DFT results

Task: estimate the r2SCAN meta-GGA result for the 237Np Mössbauer resonance in NpB2 (P6/mmm).
Answer: Np isomer shift relative to NpAl2 -18 mm/s

Q: What does r2SCAN+rVV10 give for the 237Np Mössbauer resonance in Cd2NpI8 (C2/m)?
A: The Np isomer shift relative to NpAl2 is 3 mm/s.

Task: estimate the r2SCAN meta-GGA result for the 237Np Mössbauer resonance in Pb2HgNpO8 (Cmmm).
Answer: Np isomer shift relative to NpAl2 -59 mm/s

Q: What does r2SCAN meta-GGA give for the 237Np Mössbauer resonance in GaNpSn2Br8 (P2/m)?
A: The Np isomer shift relative to NpAl2 is 29 mm/s.

Q: What does r2SCAN meta-GGA give for the 237Np Mössbauer resonance in PbIn2NpCl8 (P2/m)?
A: The Np isomer shift relative to NpAl2 is -3 mm/s.

Q: What does r2SCAN meta-GGA give for the 237Np Mössbauer resonance in TlInNpCl6 (P42nm)?
A: The Np isomer shift relative to NpAl2 is -3 mm/s.

Task: estimate the r2SCAN meta-GGA result for the 237Np Mössbauer resonance in CdFeNpO6 (P42nm).
Answer: Np isomer shift relative to NpAl2 -78 mm/s

Q: What does r2SCAN meta-GGA give for the 237Np Mössbauer resonance in SrCuNpS3 (Cmcm)?
A: The Np isomer shift relative to NpAl2 is 24 mm/s.

Q: What does r2SCAN meta-GGA give for the 237Np Mössbauer spectrum of NaRa2NpO6 (Fm-3m)?
A: The Np isomer shift relative to NpAl2 is -85 mm/s and the quadrupole coupling eQV_zz at the Np site is 0.00 mm/s.

Q: What does r2SCAN+rVV10 give for the 237Np Mössbauer resonance in TlCuNpSe3 (Cmcm)?
A: The Np isomer shift relative to NpAl2 is 3 mm/s.

Q: What does r2SCAN+rVV10 give for the 237Np Mössbauer resonance in Tl3NpTi2Te6 (C2/m)?
A: The Np isomer shift relative to NpAl2 is 21 mm/s.

Task: estimate the r2SCAN meta-GGA result for the 237Np Mössbauer resonance in K2Pd3NpS6 (Fmmm).
Answer: Np isomer shift relative to NpAl2 -5 mm/s